DFT results

The reaction O-Ni(C5H5)* + NH3 → O-Ni(NH2)* + CpH (co-reactant's ligand exchange; following O-H* + NiCp2 → O-Ni(C5H5)* + CpH; the grafted Ni is bonded to one O of the surface) on SiO2(101) surface (α-cristobalite) bearing 4.9 OH/nm² as single silanols (1.63 nm² cell) was studied in transition-state theory on RPBE//r²SCAN+rVV10 (remark: r2SCAN+rVV10 missed its lab check on barriers), where its log10 of the rate coefficient in s⁻¹ for crossing the barrier out of the adsorbed state at 300 °C equals -5.8 and its log10 of the rate coefficient in s⁻¹ for crossing the barrier out of the adsorbed state at 400 °C equals -3.1.
The reaction N-H* + InEt3 → N-InEt2* + C2H6 (first ligand exchange) on β-Si3N4(0001) slab with 6.0 NH2 and 6.0 NH surface sites per nm² (1.50 nm² cell) was studied in transition-state theory on HSE06-D3(BJ)//r²SCAN+rVV10 with a ωB97M-V cluster correction (remark: r2SCAN+rVV10 missed its lab check on barriers), where its common logarithm of the rate coefficient in s⁻¹ for reaction from the adsorbed state at T = 100 °C equals -5.8, its common logarithm of the rate coefficient in s⁻¹ for reaction from the adsorbed state at T = 200 °C equals -1.8, its common logarithm of the rate coefficient in s⁻¹ for reaction from the adsorbed state at T = 300 °C equals 0.8 and its common logarithm of the rate coefficient in s⁻¹ for reaction from the adsorbed state at T = 400 °C equals 2.6.
The reaction MeOH → OMe* + H* (dissociative adsorption) on bare Ge(100)-p(2×2), buckled-dimer reconstruction (1.28 nm² cell) was studied in transition-state theory on rev-vdW-DF2//r²SCAN+rVV10 (remark: r2SCAN+rVV10 missed its lab check on barriers), where its log10 of the rate coefficient in s⁻¹ for crossing the barrier out of the adsorbed state at 300 °C equals 7.0 and its log10 of the rate coefficient in s⁻¹ for crossing the barrier out of the adsorbed state at 400 °C equals 7.8.
The reaction H* + H* → H2(g) (recombinative desorption) at two top atoms that face each other across a trough (Ga-H and P-H) on otherwise clean GaP(110) (1.25 nm² cell) was studied in transition-state theory on HSE06-D3(BJ)//r²SCAN+rVV10 (remark: r2SCAN+rVV10 missed its lab check on barriers), where its log₁₀(k/s⁻¹) for barrier crossing at 400 °C equals 7.3, its log₁₀(k/s⁻¹) for barrier crossing at 550 °C equals 8.4 and its log₁₀(k/s⁻¹) for barrier crossing at 700 °C equals 9.1.
The reaction O-H* + Ti(NMe2)4 → O-Ti(NMe2)3* + HNMe2 (first ligand exchange) on hydroxylated MgO(111), with 13.1 bridging OH per nm² (0.91 nm² cell) was studied in transition-state theory on rev-vdW-DF2//r²SCAN+rVV10 (remark: r2SCAN+rVV10 missed its lab check on barriers; a higher saddle may lie on the way; crowded by its periodic images), where its common logarithm of the rate coefficient in s⁻¹ for reaction from the adsorbed state at T = 100 °C equals 2.8, its common logarithm of the rate coefficient in s⁻¹ for reaction from the adsorbed state at T = 200 °C equals 5.0, its common logarithm of the rate coefficient in s⁻¹ for reaction from the adsorbed state at T = 300 °C equals 6.3 and its common logarithm of the rate coefficient in s⁻¹ for reaction from the adsorbed state at T = 400 °C equals 7.3.
The etch step (*Ge)(*Si)GeF2 + HF(g) + H2O(g) → (*Si)GeF3 + *GeH + H2O(g) (HF breaking the Ge-Ge back bond, with H2O as the proton's relay; once the site has reacted with 1 HF) on Si0.5Ge0.5(100)-2×1 with one H saturating the dangling bond of each dimer atom (at the Ge that starts bonded to F at 1.75, F at 1.77, Si at 2.39 and Ge at 2.42 Å, whose 2.42 Å bond breaks, 1.22 nm² cell) was studied in transition-state theory on RPBE//r²SCAN+rVV10 (remark: r2SCAN+rVV10 missed its lab check on barriers; one random arrangement of the alloy), where its common logarithm of the rate coefficient in s⁻¹ for crossing the barrier from the adsorbed state at 25 °C equals -18.6 and its common logarithm of the rate coefficient in s⁻¹ for crossing the barrier from the adsorbed state at 250 °C equals -5.5.
Within transition-state theory on r²SCAN+rVV10, the reaction Si(SiH3)4(g) → Si(SiH3)3* + SiH3* (dissociative adsorption) at two bonded surface atoms (bare Si and bare Si) on otherwise H-terminated Si(110) (1.25 nm² cell) (remark: this method missed its lab check on barriers) is found to have a common logarithm of the rate coefficient in s⁻¹ for reaction from the adsorbed state at T = 400 °C of 8.4, a common logarithm of the rate coefficient in s⁻¹ for reaction from the adsorbed state at T = 600 °C of 9.4, a common logarithm of the rate coefficient in s⁻¹ for reaction from the adsorbed state at T = 800 °C of 10.0 and a common logarithm of the rate coefficient in s⁻¹ for reaction from the adsorbed state at T = 1000 °C of 10.4.
Within transition-state theory on HSE06-D3(BJ)//r²SCAN+rVV10, the reaction O-H* + In(NMe2)3 → O-In(NMe2)2* + HNMe2 (first ligand exchange) on hydroxylated α-Al2O3(0001), with 15.3 bridging OH per nm² (1.37 nm² cell) (remark: r2SCAN+rVV10 missed its lab check on barriers; a barrierless path may exist; the products lie above the transition state) is found to have a common logarithm of the rate coefficient in s⁻¹ for reaction from the adsorbed state at T = 100 °C of 7.3, a common logarithm of the rate coefficient in s⁻¹ for reaction from the adsorbed state at T = 200 °C of 8.5, a common logarithm of the rate coefficient in s⁻¹ for reaction from the adsorbed state at T = 300 °C of 9.2 and a common logarithm of the rate coefficient in s⁻¹ for reaction from the adsorbed state at T = 400 °C of 9.8.
The ligand transfer F* + Zn(C2H5)2 → C2H5* + ZnF(C2H5), which hands C2H5 to a top Hf atom (originally bonded to 6 F) on HfF4(100) (1.52 nm² cell) was studied in transition-state theory on r²SCAN+rVV10 (remark: this method missed its lab check on barriers; a higher saddle may lie on the way; the barrier may be largely the molecule's release from another site; the products lie above the transition state), where its log10 of the unimolecular rate constant in s⁻¹ at 150 °C, adsorbed state to transition state equals 10.9, its log10 of the unimolecular rate constant in s⁻¹ at 250 °C, adsorbed state to transition state equals 11.1 and its log10 of the unimolecular rate constant in s⁻¹ at 350 °C, adsorbed state to transition state equals 11.2.
Within transition-state theory on HSE06-D3(BJ)//r²SCAN+rVV10, the ligand transfer Cl* + Hacac → acac* + HCl, which hands acac to a top Ga atom (originally bonded to 3 N and 2 Cl) on GaN(0001), with three Cl for every four top Ga atoms (1.05 nm² cell) (remark: r2SCAN+rVV10 missed its lab check on barriers; a higher saddle may lie on the way; other bonds change too; the polar slab has an unscreened field) is found to have a log10 of the unimolecular rate constant in s⁻¹ at 150 °C, adsorbed state to transition state of 2.0, a log10 of the unimolecular rate constant in s⁻¹ at 250 °C, adsorbed state to transition state of 3.9 and a log10 of the unimolecular rate constant in s⁻¹ at 350 °C, adsorbed state to transition state of 5.3.
The reaction O-H* + O-Sn(OMe)3* → (O)2Sn(OMe)2* + MeOH (later ligand exchange; following O-H* + Sn(OMe)4 → O-Sn(OMe)3* + MeOH; the grafted Sn is bonded to one O and one OH of the surface) on hydroxylated rutile SnO2(110), with 4.7 terminal OH and 4.7 bridging OH per nm² (1.29 nm² cell) was studied in transition-state theory on HSE06-D3(BJ)//r²SCAN+rVV10 (remark: r2SCAN+rVV10 missed its lab check on barriers; a lower path may exist; sensitive to the slab's thickness; the products lie above the transition state; the starting surface has a lower form), where its log10 of the rate constant in s⁻¹ at 100 °C equals 6.7, its log10 of the rate constant in s⁻¹ at 200 °C equals 7.9, its log10 of the rate constant in s⁻¹ at 300 °C equals 8.8 and its log10 of the rate constant in s⁻¹ at 400 °C equals 9.3.
Within transition-state theory on HSE06-D3(BJ)//r²SCAN+rVV10, the reaction H2O → OH* + H* (dissociative adsorption) on bare GaAs(110) surface (1.35 nm² cell) (remark: r2SCAN+rVV10 missed its lab check on barriers) is found to have a log10 of the rate coefficient in s⁻¹ for crossing the barrier out of the adsorbed state at 400 °C of 2.1.
The reaction NH2* → NH* + H* (ligand's decomposition on a metal; following NH3 → NH2* + H) on clean Rh(111) (0.99 nm² cell) was studied in transition-state theory on r²SCAN+rVV10 (remark: not checked against measurements; r2SCAN+rVV10's magnetism here may be an artefact), where its log10 of the rate constant in s⁻¹ at 100 °C equals 2.2, its log10 of the rate constant in s⁻¹ at 200 °C equals 4.5, its log10 of the rate constant in s⁻¹ at 300 °C equals 6.0 and its log10 of the rate constant in s⁻¹ at 400 °C equals 7.1.
The reaction AsH2* → AsH* + H* (decomposition of an adsorbed fragment; the group's H moves to a surface As atom that is three or more bonds from its site) at two bonded surface atoms (Al-AsH2 and As-H) on otherwise clean (110)-oriented AlAs surface (1.36 nm² cell) was studied in transition-state theory on rev-vdW-DF2//r²SCAN+rVV10 (remark: r2SCAN+rVV10 missed its lab check on barriers; a lower path may exist), where its log10 of the rate constant in s⁻¹ at 400 °C equals 2.7, its log10 of the rate constant in s⁻¹ at 550 °C equals 4.5 and its log10 of the rate constant in s⁻¹ at 700 °C equals 5.7.
The ligand transfer O* + SF4 → O-SF3* + F*, which hands F to a top Ni atom (originally bonded to 5 O) on bare NiO(100) surface (1.38 nm² cell) was studied in transition-state theory on r²SCAN+rVV10 (remark: not checked against measurements; a lower path may exist), where its log10 of the unimolecular rate constant in s⁻¹ at 150 °C, adsorbed state to transition state equals 6.2, its log10 of the unimolecular rate constant in s⁻¹ at 250 °C, adsorbed state to transition state equals 7.4 and its log10 of the unimolecular rate constant in s⁻¹ at 350 °C, adsorbed state to transition state equals 8.3.
Within transition-state theory on r²SCAN+rVV10, the reaction I* + H* → HI(g) (recombinative desorption) at the two atoms of one dimer (Ge-I and Sn-H) on 2×1-reconstructed Ge(001), otherwise H-terminated (2.56 nm² cell) (remark: this method missed its lab check on barriers; the products lie above the transition state) is found to have a log10 of the rate constant in s⁻¹ at 300 °C of -0.6, a log10 of the rate constant in s⁻¹ at 400 °C of 1.5 and a log10 of the rate constant in s⁻¹ at 500 °C of 3.1.
The ligand transfer F* + SiCl2(CH3)2 → Cl* + SiFCl(CH3)2, which hands Cl to a top In atom (originally bonded to 3 O and 3 F) on F-terminated bixbyite In2O3(111) (3.4 F nm⁻²) (1.78 nm² cell) was studied in transition-state theory on ωB97M-V//r²SCAN+rVV10 (remark: r2SCAN+rVV10 missed its lab check on barriers; the reagent may bind far more strongly at the surface's O), where its log10 of the unimolecular rate constant in s⁻¹ at 150 °C, adsorbed state to transition state equals 2.2, its log10 of the unimolecular rate constant in s⁻¹ at 250 °C, adsorbed state to transition state equals 4.0 and its log10 of the unimolecular rate constant in s⁻¹ at 350 °C, adsorbed state to transition state equals 5.2.
Within transition-state theory on HSE06-D3(BJ)//r²SCAN+rVV10, the reaction Mg(C5H5)2(g) + H* → MgC5H5* + C5H6(g) (exchange with a surface group; the molecule's C atom bonds to the surface group's H atom, and the rest of the molecule stays on the surface) at a surface N atom on H/AlN(000-1) (H on three top atoms in four, 1.00 nm² cell) (remark: not checked against measurements; crowded by its periodic images) is found to have a log10 of the rate coefficient in s⁻¹ for crossing the barrier out of the adsorbed state at 1100 °C of 8.7, a log10 of the rate coefficient in s⁻¹ for crossing the barrier out of the adsorbed state at 1350 °C of 9.4 and a log10 of the rate coefficient in s⁻¹ for crossing the barrier out of the adsorbed state at 1600 °C of 10.0.
The reaction F* + SiF3* → SiF4 (ligand's removal by a reducing agent's fragment; following SiF4 → SiF3* + F*; the grafted Si is bonded to one Co of the surface) on clean Co(0001) (0.84 nm² cell) was studied in transition-state theory on r²SCAN+rVV10 (remark: not checked against measurements), where its log10 of the rate constant in s⁻¹ at 100 °C equals 2.7, its log10 of the rate constant in s⁻¹ at 200 °C equals 4.8, its log10 of the rate constant in s⁻¹ at 300 °C equals 6.1 and its log10 of the rate constant in s⁻¹ at 400 °C equals 7.1.
Within transition-state theory on r²SCAN+rVV10, the reaction PH2C(CH3)3(g) → PHC(CH3)3* + H* (dissociative adsorption) at the two atoms of one dimer (bare As and bare As) on clean β2(2×4) reconstruction of InAs(001) (the dimer is a top one, 2.96 nm² cell) (remark: this method missed its lab check on barriers; the adsorbed state is at another site) is found to have a log10 of the rate coefficient in s⁻¹ for crossing the barrier out of the adsorbed state at 400 °C of 0.5, a log10 of the rate coefficient in s⁻¹ for crossing the barrier out of the adsorbed state at 550 °C of 2.8 and a log10 of the rate coefficient in s⁻¹ for crossing the barrier out of the adsorbed state at 700 °C of 4.4.
The etch step *OH + *OH → *O + H2O(g) (H2O forming from OH and a neighbouring OH; once the site has reacted with 2 HBr) on hexagonal La2O3, clean (0001) surface (1.20 nm² cell) was studied in transition-state theory on rev-vdW-DF2//r²SCAN+rVV10 (remark: not checked against measurements; the initial surface may have a lower form; the products lie above the transition state), where its log10(k/s⁻¹) for barrier crossing at 25 °C equals -5.0, its log10(k/s⁻¹) for barrier crossing at 250 °C equals 2.5 and its log10(k/s⁻¹) for barrier crossing at 600 °C equals 6.4.